Computed values

With BLYP, we obtain for Ti2SiGe3 (P2/c) a density of states within about 0.4 eV of the Fermi level of 0.433 states/eV per atom.
With PBEsol, we obtain for AuLiZn2 (Fm-3m) a density of states within about 0.4 eV of the Fermi level of 0.256 states/eV per atom.
Calculations on the neutral Ge self-interstitial (Ge_i) in cubic Si4GeC3 (P-43m) (32-atom cell) with PBE+D3(BJ) yield a density of states within about 0.4 eV of the Fermi level of 0.102 states/eV per atom.
Calculations on a neutral missing vanadium atom (Va_V) in AlV2C MAX phase (32-atom cell) with PBEsol yield a density of states within about 0.4 eV of the Fermi level of 0.551 states/eV per atom.
With PBEsol, we obtain for a neutral Si-on-C antisite (next to 3 Si and 1 V) in VSiC2 (P63mc) (32-atom cell) a density of states within about 0.4 eV of the Fermi level of 0.535 states/eV per atom.
Calculations on a neutral missing Ta atom (V_Ta) in A15 SnTa3 (32-atom cell) with LDA (remark: doubtful: the average over energy may be far from the value at the Fermi level itself, and can even change the other way) yield a density of states within about 0.4 eV of the Fermi level of 0.877 states/eV per atom.
With r²SCAN, we obtain for trigonal NbV2B2C (P-3m1) a density of states within about 0.4 eV of the Fermi level of 0.344 states/eV per atom and an energy of mixing from V2NbC3 and V2NbB3 in the P-3m1 structure of 14.82 meV/atom.
Calculations on neutral N in an interstitial position (N_i) in hexagonal Ga2La (P6/mmm) (24-atom cell) with r2SCAN+D4 yield a density of states within about 0.4 eV of the Fermi level of 0.406 states/eV per atom.
Calculations on orthorhombic Ta3VSi4 (Pmm2) with LDA yield a density of states within about 0.4 eV of the Fermi level of 0.445 states/eV per atom.
Calculations on B substituting for N (next to 3 Mo and 3 W) in WMo3N4 (P-6m2) (1 in 16) with PBEsol yield a density of states within about 0.4 eV of the Fermi level of 0.382 states/eV per atom.
Calculations on the neutral Sn self-interstitial (Sn_i) in monoclinic Sn3TaSe8 (P2/m) (24-atom cell) with LAK yield a density of states within about 0.4 eV of the Fermi level of 0.266 states/eV per atom.
Calculations on a neutral missing Te atom (Va_Te) (site 1 of 3) in trigonal MoVSTe3 (P3m1) (24-atom cell) with LDA yield a density of states within about 0.4 eV of the Fermi level of 0.460 states/eV per atom, a net spin moment of the cell of 0.001 μB and a largest spin moment on one atom of 0.000 μB.
Calculations on orthorhombic Zr4CN3 (Cmmm) with r²SCAN yield a density of states within about 0.4 eV of the Fermi level of 0.281 states/eV per atom.
Calculations on Te-site Bi (Bi_Te) (next to 2 Mo and 1 Re) in orthorhombic ReMoS2Te2 (Imm2) (25% Bi) with LDA (remark: doubtful: the average over energy may be far from the value at the Fermi level itself, and can even change the other way) yield a density of states within about 0.4 eV of the Fermi level of 0.345 states/eV per atom.
With LDA, we obtain for hexagonal W2NbTa3C6 (P-62m) a density of states within about 0.4 eV of the Fermi level of 0.588 states/eV per atom and an energy of mixing from TaNbC2 and TaWC2 in the P-6m2 structure of 11.75 meV/atom.
Calculations on hexagonal RuHfB (P-62m) with PBEsol (remark: doubtful: the average over energy may be far from the value at the Fermi level itself, and can even change the other way) yield a density of states within about 0.4 eV of the Fermi level of 0.246 states/eV per atom.
With PBE, we obtain for Ga substituting for Ge (site 2 of 2) in CGe2Si5 (R3m) (1 in 8) a density of states within about 0.4 eV of the Fermi level of 0.126 states/eV per atom.
With PBEsol, we obtain for tetragonal Ni3Co3Mn2 (P-4m2) a density of states within about 0.4 eV of the Fermi level of 1.415 states/eV per atom, a spin polarisation near the Fermi level of 8.68 % and a largest spin moment on one atom of 2.798 μB.
Calculations on Sb-site Sn (Sn_Sb) (site 3 of 6) in monoclinic Ga7AsSb6 (Cm) (1 in 18) with revPBE (remark: doubtful) yield a density of states within about 0.4 eV of the Fermi level of 0.089 states/eV per atom.
Calculations on neutral C in an interstitial position (C_i) in trigonal NiPdP (P31m) (27-atom cell) with PBEsol yield a density of states within about 0.4 eV of the Fermi level of 0.535 states/eV per atom.
With PBE, we obtain for orthorhombic ordered Hf0.25Zr0.75N (Cmmm) a density of states within about 0.4 eV of the Fermi level of 0.332 states/eV per atom.
With PBEsol, we obtain for a neutral missing Si atom (V_Si) (site 3 of 4) in monoclinic ordered W0.75Mo0.25Si2 (P2/m) (24-atom cell) a density of states within about 0.4 eV of the Fermi level of 0.364 states/eV per atom.
With r2SCAN+D3(BJ)-ATM, we obtain for neutral O in an interstitial position (O_i) in L10 PtPd (32-atom cell) (remark: doubtful) a density of states within about 0.4 eV of the Fermi level of 1.312 states/eV per atom.
With PBEsol, we obtain for SiGe7 (R3) a density of states within about 0.4 eV of the Fermi level of 0.192 states/eV per atom and an energy of mixing from Si and Ge in the Ia-3 structure of 9.045 meV/atom.
Calculations on a sheet of Hf2ZrNb2S10 with r2SCAN+SOC yield a density of states within about 0.4 eV of the Fermi level of 0.292 states/eV per atom.
With PBEsol, we obtain for Fe-site Zn (Zn_Fe) in L12 FeNi3 (Pm-3m) (12.5% Zn) a density of states within about 0.4 eV of the Fermi level of 0.840 states/eV per atom, a spin polarisation near the Fermi level of -53.72 %, a net spin moment of the cell of 33.44 μB and a largest spin moment on one atom of 2.815 μB.
With r²SCAN, we obtain for hexagonal Cu2ScN2Cl (P-6m2) a density of states within about 0.4 eV of the Fermi level of 0.781 states/eV per atom.
Calculations on tetragonal RuTiBa2O6 (P4/mmm) with PBEsol yield a density of states within about 0.4 eV of the Fermi level of 0.344 states/eV per atom, a spin polarisation near the Fermi level of 5.00 % and a largest spin moment on one atom of 0.420 μB.
With PBEsol, we obtain for S substituting for C in NbC (I4/mmm) (under +1.6% of biaxial strain in the (001) plane, 25% S) a density of states within about 0.4 eV of the Fermi level of 0.460 states/eV per atom.
With AM05, we obtain for Sn-site Bi (Bi_Sn) (site 1 of 3) in trigonal ordered Si0.5Sn0.5 (P3m1) (1 in 12) (remark: doubtful) a density of states within about 0.4 eV of the Fermi level of 0.229 states/eV per atom.
With LDA, we obtain for cubic ordered Ta3Ge0.5Si0.5 (Pm-3) a density of states within about 0.4 eV of the Fermi level of 0.965 states/eV per atom.
With r²SCAN, we obtain for Re-site W (W_Re) in orthorhombic ReThB4 (Cmmm) (1 in 4) a density of states within about 0.4 eV of the Fermi level of 0.275 states/eV per atom.